DFT results

When Sn₃Cu₄MgSr₂ (P4̄m2, #115) is calculated with DFT-r2SCAN, the ΔEf is -0.3 eV per atom. When Co₈Sc (I4/mmm, #139) is calculated with DFT-r2SCAN, the ΔEf is 0.0 eV per atom. We ran DFT-r2SCAN on Pu₃KCs₄O₁₂ (Immm, #71) and found that its ΔEf is -2.5 eV per atom. We ran DFT-r2SCAN on Sn₂PdRh₃ (Pmc2₁, #26) and found that its ΔEf is -0.4 eV per atom.